## hexagonal Ca5As3H (P6_3/mcm, #193), (0001) plane strained biaxially by -1%
DFT (PBEsol) results
strain normal to the (0001) plane: 0.653 %

## rhombohedral PbSnO2 (R3m, #160), (0001) plane strained biaxially by +3%
DFT (PBE) results
strain normal to the (0001) plane: -3.555 %

## rhombohedral Hf8C5 (R-3m, #166), (0001) plane strained biaxially by +1%
r2SCAN meta-GGA results
strain normal to the (0001) plane: -0.535 %

## rhombohedral CuInI4 (R-3m, #166), (0001) plane strained biaxially by +3%
PBE+D3(BJ) results
strain normal to the (0001) plane: -2.889 %

## rhombohedral ScInAlGaO6 (R3, #146), (0001) plane strained biaxially by -2.25%
DFT (PBEsol) results
remark: doubtful
strain normal to the (0001) plane: 1.861 %

## rhombohedral TaNb2MoCo8 (R3m, #160), (0001) plane strained biaxially by +1%
DFT (PBEsol) results
strain normal to the (0001) plane: -0.672 %

## rhombohedral CdZnSn2O6 (R3, #146), (0001) plane strained biaxially by +1%
DFT (PBEsol) results
strain normal to the (0001) plane: -1.008 %

## δ1-MoN, (0001) plane strained biaxially by +3%
DFT (PBEsol) results
strain normal to the (0001) plane: -1.778 %

## rhombohedral GeS (R3m, #160), (0001) plane strained biaxially by -2%
rev-vdW-DF2 results
strain normal to the (0001) plane: 2.801 %

## rhombohedral Bi2Te3 (R-3m, #166), (0001) plane strained biaxially by -1.5%
PBE+D3(BJ) results
strain normal to the (0001) plane: 1.654 %

## hexagonal YRu3SnSi (P-6m2, #187), (0001) plane strained biaxially by +2.4%
DFT (PBE) results
strain normal to the (0001) plane: -1.918 %

## hexagonal LaAl3C3 (P6_3/mmc, #194), (0001) plane strained biaxially by -2.4%
DFT (PBEsol) results
strain normal to the (0001) plane: 1.080 %

## trigonal Sc2Ge2Te5 (P-3m1, #164), (0001) plane strained biaxially by -2.4%
rev-vdW-DF2 results
strain normal to the (0001) plane: 1.683 %

## wurtzite MgTe (P63mc), -0.75% biaxial strain in the (0001) plane
DFT (PBE) results
strain normal to the (0001) plane: 0.632 %

## wurtzite AlAs (P6_3mc, #186), (0001) plane strained biaxially by -1.5%
DFT-LDA results
strain normal to the (0001) plane: 0.765 %

## rhombohedral TaNbCN (R3m, #160), (0001) plane strained biaxially by +1%
DFT (PBEsol) results
strain normal to the (0001) plane: -0.785 %